harmonic transition-state theory on r²SCAN+rVV10//rev-vdW-DF2 gives the reaction AlH3(N(CH3)3)* → AlH2(N(CH3)3)* + H* on Al-terminated RuAl(100) precovered with 7.4 CO per nm² (in-plane cell area 1.07 nm²) (remark: the same calculation in rev-vdW-DF2 missed its lab check on clean surfaces' barriers; may be too fast, as any rise to the separated fragments isn't counted) a log10(k$_f$/s⁻¹) at 200 °C of 1.8, a log10(k$_f$/s⁻¹) at 300 °C of 3.8, a log10(k$_f$/s⁻¹) at 400 °C of 5.3 and a log10 of the reactive sticking coefficient at 300 °C, neglecting site blocking by the layer of 0.0. RPBE//r²SCAN+rVV10 gives the GaN(10-10) surface carrying 6.1 adsorbed fluorine atoms per nm², with no adsorbates beforehand (surface area of 0.99 nm² per cell) (remark: a rebuilt layer, which a real surface needn't reach) a shift of the vacuum level from the unmodified surface, relative to the potential deep in the slab of 1.22 eV. optB88-vdW//rev-vdW-DF2 gives Ti(C6H6)2 adsorbed on Si-terminated C54-TiSi2(111) precovered with 13.2 H per nm² (1.82 nm² cell) (remark: the same calculation in rev-vdW-DF2 missed its lab check on clean surfaces; the surface itself rearranges; the layer rearranges into a lower form than its reference; the layer has a lower arrangement that the search missed; the search may have missed a lower arrangement of the layer; may include a further rebuilding of the surface) an adsorption energy E$_{ads}$ (negative = bound) of -0.94 eV. r2SCAN meta-GGA gives the bound P–vacancy pair, with the vacancy on the Si site, in ZrSi$_2$ (zirconium disilicide) (space group Cmcm) (energetically most favorable Si site, P adjacent to 2 Si and 6 Zr) a net Bader charge of phosphorus of -1.48 e and a volume of the P atom's Bader basin of 20.0 Å^3.